1. RhMgCuF6 (P4_2nm, #102): r2SCAN meta-GGA NN Mg–F separation 1.99 angstrom, NN Rh–F separation 2.02 angstrom, NN Cu–F separation 2.08 angstrom
2. ZrMo (Imma): r2SCAN meta-GGA first-neighbor distance r(Mo–Mo) 2.61 angstrom, NN Zr–Mo separation 2.91 angstrom
3. PdYF6 (P-1, #2): r2SCAN meta-GGA NN Pd–F separation 1.96 angstrom, NN Y–F separation 2.14 angstrom
4. Fe3Rh4 (I4/mmm): r2SCAN meta-GGA NN Fe–Rh separation 2.53 angstrom